Computed values

PW91 gives As substituting for Si in TaSi2 (P3212) (1 in 18) an electronic density of states near the Fermi level (within about 0.4 eV) of 0.301 states/eV per atom.
DFT-PBEsol predicts that Cu(Pd) in PdCoO2 delafossite (14.3% Cu-doped) has an electronic density of states near the Fermi level (within about 0.4 eV) of 0.344 states/eV per atom.
revPBE predicts that AuSb2 (Pa-3) has an electronic density of states near the Fermi level (within about 0.4 eV) of 0.431 states/eV per atom.
DFT-PBEsol gives TiTaSi4 (Amm2) an electronic density of states near the Fermi level (within about 0.4 eV) of 0.419 states/eV per atom.
r²SCAN+rVV10 gives Zr2InC MAX phase (P6_3/mmc) an electronic density of states near the Fermi level (within about 0.4 eV) of 0.285 states/eV per atom.
DFT (LDA) predicts that NbMo2 (P-3m1) has an electronic density of states near the Fermi level (within about 0.4 eV) of 0.568 states/eV per atom.
DFT (r2SCAN) predicts that Ge substituting for Si (next to 6 Ni and 3 Pd) in PdNiSi (P31m) (1 in 9) has an electronic density of states near the Fermi level (within about 0.4 eV) of 0.268 states/eV per atom.
RPBE predicts that C11b WSi2 (biaxially strained by -3.6% in the (001) plane) has an electronic density of states near the Fermi level (within about 0.4 eV) of 0.170 states/eV per atom.
vdW-DF gives Zn substituting for Ga in CdGa2 (P-3m1) (1 in 18) (remark: doubtful) an electronic density of states near the Fermi level (within about 0.4 eV) of 0.347 states/eV per atom.
PBE+D3(BJ) gives a neutral S vacancy in ZrTiS2Se2 (P-3m1) (24-atom cell) an electronic density of states near the Fermi level (within about 0.4 eV) of 0.402 states/eV per atom.
DFT-PBEsol gives As substituting for Ge (site 2 of 5) in SnGe (Imm2) (10% As) an electronic density of states near the Fermi level (within about 0.4 eV) of 0.209 states/eV per atom.
AM05 predicts that In(Li) in LiAuSn2 (P-3m1) (1 out of 9) has an electronic density of states near the Fermi level (within about 0.4 eV) of 0.320 states/eV per atom.
PBEsol+D3(BJ) gives In substituting for Al (next to 12 Al) in CuAl3 (P4/mmm) (1 in 24) an electronic density of states near the Fermi level (within about 0.4 eV) of 0.344 states/eV per atom.
r²SCAN+D3(BJ)-ATM gives C(i)⁰ in D023 ZrAl3 (40 atoms per supercell) an electronic density of states near the Fermi level (within about 0.4 eV) of 0.260 states/eV per atom.
DFT-PBEsol predicts that Sb substituting for Se (next to 2 Ga and 4 In) in InGaSe2 (P4/mmm) (1 in 16) has an electronic density of states near the Fermi level (within about 0.4 eV) of 0.359 states/eV per atom.
DFT (LDA) gives PbCaRu2O6 (I-42m) an electronic density of states near the Fermi level (within about 0.4 eV) of 0.723 states/eV per atom, a spin polarization around the Fermi energy of -15.44 % and a highest spin moment of any atom of 0.622 μB.
MS2 gives a neutral Nb interstitial in NbWTe4 (P-6m2) (24-atom cell) an electronic density of states near the Fermi level (within about 0.4 eV) of 0.440 states/eV per atom.
DFT-PBEsol predicts that a neutral F interstitial in Ta2F (Fmmm) (36-atom cell) has an electronic density of states near the Fermi level (within about 0.4 eV) of 0.635 states/eV per atom.
DFT-PBE predicts that Hf3Ta5C5 (Cm) has an electronic density of states near the Fermi level (within about 0.4 eV) of 0.394 states/eV per atom.
r²SCAN+D3(BJ)-ATM predicts that I(Te) (next to 3 Hf) in HfZrS2Te2 (P3m1) (25% I-doped) has an electronic density of states near the Fermi level (within about 0.4 eV) of 0.333 states/eV per atom.
DFT-PBE gives Si2GeC (Ama2) an electronic density of states near the Fermi level (within about 0.4 eV) of 0.157 states/eV per atom and a ΔE_mix vs. Ama2 SiGe and Ama2 SiC of -121.2 meV/atom.
GFN1-xTB (tight binding) predicts that Sb(Nb) in NbMo3Se8 (P-6m2) (1 out of 4) has an electronic density of states near the Fermi level (within about 0.4 eV) of 0.260 states/eV per atom.
DFT (r2SCAN) predicts that a neutral Sb vacancy in CuMnSb (I-4m2) (24-atom cell) has an electronic density of states near the Fermi level (within about 0.4 eV) of 0.244 states/eV per atom, a spin polarization around the Fermi energy of -1.06 %, a net spin magnetisation per cell of 0.235 μB and a highest spin moment of any atom of 4.188 μB.
DFT-PBE predicts that Ti(Sn) in AgSnSe2 (R-3m) (25% Ti-doped) has an electronic density of states near the Fermi level (within about 0.4 eV) of 0.309 states/eV per atom.